Simulation summary

Q: What does r²SCAN give for Se substituting for Te in MoCu3Te4 [P-43m] (1 in 16)?
A: The density of states within about 0.4 eV of the Fermi level is 0.699 states/eV per atom.

Q: What does HSE give for Te_As (site 3 of 3) in Ga2AlAs3 [#9] (site fraction 1/24)?
A: The theoretical widest gap near the Fermi level is 1.659 eV and the theoretical gap between filled and empty levels is 0.000 eV.

Q: What does LDA give for AgCu6 [#139]?
A: The density of states within about 0.4 eV of the Fermi level is 0.284 states/eV per atom.

Q: What does LDA give for Pt_Ni in Ni2PTe2 [#194] (site fraction 1/12) (remark: doubtful: it includes the strain energy of another functional's geometry)?
A: The substitution energy is 0.1 eV.

Q: What does r²SCAN give for Sn_Sb (site 2 of 5) in In2Ga4PSb5 [#156] (5% Sn substitution) (remark: doubtful)?
A: The net spin moment of the cell is 0.459 μB and the largest spin moment on one atom is 0.027 μB.

Q: What does GGA-PBEsol give for Zr6C3N2 [#12]?
A: The volume is 14 Å³/atom.

Q: What does r²SCAN give for the (001) surface of V4SbSe8 [F-43m] (15.3 Å film)?
A: The work function is 5.2 eV.

Task: estimate the HSE result for Sn_Si^× (site 1 of 3) in Sn2Si3 [#119] (Si-rich environment, 30 atoms per supercell) (remark: doubtful: it includes the strain energy of another functional's geometry).
Answer: formation energy -0.4 eV

Q: What does PBEsol+DMFT give for Co substituting for Fe in Cs2RbFeF6 [Fm-3m] (1 in 4)?
A: The largest lasting moment of a d shell in the paramagnet is 4.806 μB and the largest instantaneous moment of a d shell is 4.825 μB.

Q: What does HSE give for Mg2SeTe [#160]?
A: The theoretical widest gap near the Fermi level is 2.605 eV and the theoretical gap between filled and empty levels is 2.605 eV.

Q: What does r²SCAN give for Pd substituting for Ir in IrRhNi2 [I-4m2] (1 in 9)?
A: The density of states within about 0.4 eV of the Fermi level is 1.327 states/eV per atom.

Task: estimate the MS0 result for Ni_V in MgVO3 [#63] (25% Ni substitution).
Answer: theoretical gap between filled and empty levels 0.000 eV

Q: What does vdW-DF-cx give for Ir_Ni in CdI2-type nickel dioxide (site fraction 1/9) (remark: doubtful: it includes the strain energy of another functional's geometry)?
A: The substitution energy is 0.7 eV.

Task: estimate the HSE result for a (010) thin film of Rb2AgNbS4 (thickness ~14 Å, Se replacing the outermost S atoms).
Answer: electron affinity 3.0 eV

Task: estimate the GGA-PBEsol result for Pt3CuAl2 [#123].
Answer: bulk modulus 210 GPa

Task: estimate the rev-vdW-DF2 result for a Sc2CuGe2(010) slab [#12] (t_film = 6.0 Å) (remark: doubtful: it includes the strain energy of another functional's geometry).
Answer: surface energy 1.7 J/m2

Task: estimate the GGA-PBEsol result for a (001) thin film of VW (~9 Å thick ({110} of the parent cubic lattice), outermost V replaced by Cr).
Answer: density of states within about 0.2 eV of the Fermi level 0.854 states/eV per atom

Q: What does N12 give for a uranium trisilicide(111) slab [#221] (t_film = 11.5 Å)?
A: The density of states within about 0.2 eV of the Fermi level is 1.141 states/eV per atom.

Q: What does HLE17 give for K2Mg2AsBi [#99]?
A: The mean electron effective mass is 0.17 m_e.

Task: estimate the r2SCAN+rVV10 result for Cd_Ga (site 1 of 2) in In3Ga2AlN6 [#146] (site fraction 1/4).
Answer: substitution energy 3.0 eV

Q: What does PET-OMAD-S (machine-learned potential) give for Ge_Al in D03 Cu3Al (site fraction 1/8)?
A: The substitution energy is 0.7 eV.

Q: What does MS0 give for V3Ag2SbS6 [#189]?
A: The density of states within about 0.4 eV of the Fermi level is 0.520 states/eV per atom.

Q: What does vdW-DF2 give for a LuInO3(100) slab [#62] (t_film = 11.4 Å) (remark: doubtful: it includes the strain energy of another functional's geometry)?
A: The surface energy is 1.3 J/m2.

Q: What does GGA-PBEsol give for Fe_Sn in stannite Cu2HgSnSe4 [#121] (site fraction 1/4) (remark: doubtful: the moment doesn't fit the electron count, so bands are partly filled on this k-mesh)?
A: The net spin moment of the cell is 3.703 μB and the largest spin moment on one atom is 3.053 μB.

Task: estimate the GGA-PBEsol result for Zn_V^× (7-fold site) in zinc metavanadate [#38] (36-atom supercell, elemental reference states).
Answer: formation energy 9.5 eV

Q: What does PET-MAD-S 1.6 (machine-learned potential) give for TiNbSb [#107] (remark: without LO-TO splitting)?
A: The highest zone-center phonon frequency is 248 cm-1.

Task: estimate the HSE result for a ScInN2(11-20) slab [#156] (t_film = 8.9 Å).
Answer: surface energy 1.6 J/m2

Q: What does rev-vdW-DF2 give for a Ba2LaO3(010) slab [#71] (t_film = 10.6 Å)?
A: The density of states within about 0.2 eV of the Fermi level is 0.419 states/eV per atom.

Q: What does BEEF-vdW give for a Sr4Zn(101) slab [#87] (t_film = 3.7 Å) (remark: doubtful: it includes the strain energy of another functional's geometry)?
A: The surface energy is 0.5 J/m2.

Q: What does HSE give for W2Te3S [#8] (remark: doubtful: it includes the strain energy of another functional's geometry)?
A: The energy of mixing from WS2 and WTe2 in the P63/mmc structure is 31.16 meV/atom.

Task: estimate the GGA-PBEsol result for Li substituting for Cu (4-fold site) in Ba2MgCu3Sb4 [C222] (1 in 9).
Answer: density of states within about 0.4 eV of the Fermi level 0.151 states/eV per atom

Q: What does r²SCAN give for a SrMnTeO6(11-20) slab [#149] (t_film = 5.1 Å)?
A: The theoretical band gap is 1.4 eV.